HfF4(100) surface, ligand transfer F* + SiHCl(CH3)2 → Cl* + SiHF(CH3)2, which hands Cl to a top Hf atom (originally bonded to 6 F), 1.52 nm² surface cell
functional: transition-state theory on HSE06-D3(BJ)//r2SCAN+rVV10
remark: r2SCAN+rVV10 missed its lab check on barriers
log10 of the rate of crossing the barrier in s⁻¹ (from the gas at 1 Torr, per free site, 150 °C): 0.3
log10 of the rate of crossing the barrier in s⁻¹ (from the gas at 1 Torr, per free site, 250 °C): 0.2
log10 of the rate of crossing the barrier in s⁻¹ (from the gas at 1 Torr, per free site, 350 °C): 0.2
log10 of the rate constant of crossing the barrier in s⁻¹ (from the adsorbed state, 150 °C): 2.2
log10 of the rate constant of crossing the barrier in s⁻¹ (from the adsorbed state, 250 °C): 4.1
log10 of the rate constant of crossing the barrier in s⁻¹ (from the adsorbed state, 350 °C): 5.4

amorphous Al2O3 with 7.2 OH per nm², Cl atom (in HCl, which has no bond to the surface; bonded to H) of reacted PCl3 (split into Cl2P (on O) and HCl (with H from the slab, with no bond to the surface)), coverage 0.90 per nm²
functional: PBEsol ΔSCF on r2SCAN+rVV10 geometries
remark: not checked against measurements; one small patch, and a learned potential made the glass; the surface is metastable, as it has a lower form; other products may be lower
core-level Cl 2p3/2 binding-energy shift (relative to Cl bonded to P in gaseous PCl3): -0.46 eV

hydroxylated β-Ga2O3(010), with 5.8 terminal OH and 5.8 bridging OH per nm², reaction O-GaMe2* → O-Ga(CH2)* + CH4 (hydrogen transfer between ligands; following O-H* + GaMe3 → O-GaMe2* + CH4; the grafted Ga is bonded to one O and one OH of the surface), 1.37 nm² cell
functional: r2SCAN+rVV10
remark: not checked against measurements; a lower path may exist; other bonds change too
activation barrier: 2.74 eV
reverse barrier (from the adsorbed products): 2.62 eV

the reaction NH3* + O* → NH2* + OH* on Co(0001)
functional: RPBE//rev-vdW-DF2
remark: not checked against measurements
reaction energy (each species adsorbed separately): 0.37 eV